Calculated properties

Crystal  Symmetry  Theory  Remark  Energy of mixing from MgLa2SiO6 and MgIn2SiO6 in the I4/m structure [meV/atom]
MgLaInSiO6  I-4, no. 82  LAK  doubtful: the cell and its end members may not have kept one structure  15.28